Simulation summary

| crystal | symmetry | case | theory | result |
|---|---|---|---|---|
| ordered In0.5Al0.5Sb | R3m | - | DFT (LDA) | energy of formation -0.10 eV/atom |
| WSiO4 | I-4m2 | aluminum replacing tungsten (Al(W)), 1 in every 4 substituted | DFT-PBE | net spin moment of the cell 1 μB |
| (100)-oriented W3Ge2Si4 surface | C2/m | 17.8 Å slab | DFT (LDA) | computed band gap 0.00 eV |
| TiZrCN | R3m | boron replacing nitrogen (B(N)) (next to 6 Ti), 25% B-doped | LAK | density of states within about 0.4 eV of the Fermi level 0.266 states/eV per atom |